Calculated properties

Formula & Symmetry & Functional & Softest optical mode frequency at q = 0 (negative if unstable) [cm⁻¹] \\
\hline
LiLuNiSn & F-43m & GGA-PBEsol & 153.2 \\